First-principles data

Crystal; Space group; System; Theory; Remark; Result
aqueous cleavage of the B-N bond of B(OH)2-NHBH2 (a cluster model of boron nitride) by HF2⁻; -; 3 additional explicit H₂O, etchant at 1 mol L⁻¹, associative reaction path; DLPNO-CCSD(T)/CBS//B3LYP-D4 plus ωB97M-V/SMD solvation; "this method missed its lab check; the change with temperature is unreliable"; log10 of the Eyring rate per bond in s⁻¹ (80 °C, 1 mol/L of etchant) 1.4
H-terminated Ge(100)-(2×1), one H per surface dimer atom; -; reaction Ge2H6 → GeH3* + GeH3*, cell footprint 1.28 nm², gas pressure set to 10 Pa; transition-state theory on optB88-vdW//r2SCAN+rVV10; "r2SCAN+rVV10 missed its lab check on sticking probabilities; with estimated vibrations"; "log10 of the net rate per site in s⁻¹, ignoring competing reactions (150 °C) -21.5; log10 of the net rate per site in s⁻¹, ignoring competing reactions (250 °C) -17.3; log10 of the net rate per site in s⁻¹, ignoring competing reactions (350 °C) -14.4; log10 of the net rate per site in s⁻¹, ignoring competing reactions (450 °C) -12.3"
clean AlN(10-10) slab; -; "surface N atom (bonded to 3 Al, and to Zr of the adsorbate; level with the adsorbate-free surface's top heavy atom; one of 2 alike) beside intact adsorbed ZrCl4, 1.08 nm⁻² coverage"; r2SCAN+rVV10; -; "shortest bond length N-Al 1.88 Å; longest bond length N-Al 1.95 Å; bond length N-Zr (to the adsorbate) 2.09 Å"
O at the Σ9 (221)[1-10] symmetric tilt grain boundary in fcc Ir; -; one solute atom per 0.89 nm²; DFT (PBEsol); the same calculation in r2SCAN missed its lab check; segregation energy from a substitutional site in bulk Ir (negative if bound) (most stable site) -0.98 eV
amorphous In-Ga oxide (In:Ga = 1:5); -; O atom (bonded to 2 In and 2 Ga at 1.89 to 2.26 Å), defect-free, quenched sample 2; HSE06 on r2SCAN geometries; "such values missed their lab check; a learned potential made the glass"; quadrupole coupling C_Q of ¹⁷O -2.28 MHz
Ag on free-standing graphene with a quadruple vacancy formed by removing one C and its three nearest neighbours; -; -; r2SCAN+rVV10; "not checked against measurements; leaving the opening costs more"; "barrier to pass through the sheet from where it lands 0.06 eV; barrier to pass through the sheet from its deepest site 0.08 eV"
adsorbate-free β-Si3N4(0001); -; Cl atom (bonded to Al) of intact adsorbed AlCl3, 0.67 nm⁻² coverage; PBEsol ΔSCF on r2SCAN+rVV10 geometries; "not checked against measurements; the surface is metastable, as it has a lower form; at best metastable, as a reacted form is lower"; core-level Cl 2p3/2 binding-energy shift (relative to Cl bonded to Al in gaseous AlCl3) -1.00 eV
[Zr(NO3)(OH)3(H2O)2] (solvent: water); -; "distorted octahedral, singlet, ligand bound by 1 O; ligand, in any protonation state: nitrate"; ωB97M-V/SMD//B3LYP-D4 with no outer waters; -; "Wiberg bond order from Zr to the ligand's O 0.33; lowest Wiberg bond order from Zr to hydroxide 0.87; highest Wiberg bond order from Zr to hydroxide 0.93; lowest Wiberg bond order from Zr to water 0.29; highest Wiberg bond order from Zr to water 0.30"
amorphous In-Ga oxide (In:Ga = 1:2); -; "In atom (neighbours O at 2.11, 2.13, 2.15 and 2.19 Å; H at 1.83 Å; nearest metal Ga at 3.09 Å; 1.83 Å from the defect) at an O vacancy holding one H (charge +1; as H on metal; the missing O was bonded to 1 In and 3 Ga; nearest metals Ga at 2.1 Å, Ga at 2.1 Å, In at 2.2 Å, Ga at 2.4 Å and Ga at 3.2 Å)"; LAK on r2SCAN geometries; "such values missed their lab check, which had only other elements; a learned potential made the glass"; "quadrupole coupling C_Q of ¹¹⁵In 272 MHz; field-gradient asymmetry η 0.34"
reaction GeBr4(g) + e⁻ → GeBr3⁻(g) + Br(g); -; -; B2GP-PLYP-D3(BJ)//ωB97X-D3(BJ); not checked against measurements; thermochemical threshold energy at 0 K -0.73 eV
Ru(0001), with a full layer of H in fcc hollows; -; "C atom (bonded to H and 2 N; C-N 1.32 to 1.34 Å) of intact adsorbed 1,2,4-triazole, coverage 0.99 per nm²"; PBEsol ΔSCF on r2SCAN+rVV10 geometries; "its lab check passed, but had no case like this; a charge-transfer final state, so the main line may lie higher"; core-level C 1s binding energy (from the Fermi level, calibrated to one measured line) 286.35 eV
non-crystalline SiO2 with 4.1 surface OH groups per square nanometer; -; "reaction [C8H11O2Si]* + Ru(tmm)(CO)3 → [C8H11O2Si]Ru(tmm)(CO)2* + CO (Ru(tmm)(CO)3 = tricarbonyl(trimethylenemethane)ruthenium) at a full inhibitor layer of trimethoxy(phenyl)silane (bound by SiPh(OMe)3 + H* → SiC8H11O2* + CH4O; 2.1 per nm²), cell footprint 1.45 nm², gas pressure set to 10 Pa"; transition-state theory on optB88-vdW//r2SCAN+rVV10; "not checked against measurements; an unconfirmed saddle; one patch of a glass that a learned potential made; the slab has a lower form; with estimated vibrations"; "log10 of the net rate per site in s⁻¹, ignoring competing reactions (150 °C) -12.6; log10 of the net rate per site in s⁻¹, ignoring competing reactions (250 °C) -10.5; log10 of the net rate per site in s⁻¹, ignoring competing reactions (350 °C) -9.1"
Ru2Al3; I4/mmm, no. 139; O bound to the Al vacancy, the lowest of the inequivalent Al sites, O next to 4 Al and 1 Ru, one Ru atom moved from its own site to a site of Al; RPBE on rescaled r2SCAN geometries; not checked against measurements; "binding energy of interstitial O to the vacancy (positive if they attract, without zero-point energy) 1.08 eV; binding energy of interstitial O to the vacancy (positive if they attract, with zero-point energy from r2SCAN) 1.10 eV"
the aqueous cleavage of the Si-O bond of Si(OSi(OH)3)F2-OSi(OH)3 (a cluster model of SiO2) by F⁻; -; 3 further explicit waters, etchant at 1 mol/L, associative path; ωB97M-V/C-PCM//B3LYP-D4; "this method missed its lab check; in ωB97M-V/SMD it lies below a neighboring minimum, so is no barrier from that side"; "Gibbs energy of the fourth transition state relative to the separated reactants (H transfer, 25 °C) 17.5 kJ/mol; Gibbs energy of the fifth transition state relative to the separated reactants (Si-O breaks, 25 °C) 12.8 kJ/mol"
4H-silicon carbide; -; H_i-H_i complex, 4H polytype, charge 0, C3v symmetry, local vibrational mode: the 3rd highest of 3, mainly a rattling of the whole H2 molecule; HSE06 at r2SCAN's lattice; -; harmonic wavenumber 1015 cm-1
Ge in place of one Ir atom 0.8 Å below the Si-terminated IrSi(011) surface; -; axes b < a < c, Ge relaxes off the site; BEEF-vdW on rescaled rev-vdW-DF2 geometries; "the same calculation in rev-vdW-DF2 missed its lab check on pure metals; metastable, as the impurity lies lower away from the site"; substitution energy (Ge taken from solid Ge, Ir returned to solid Ir) 0.92 eV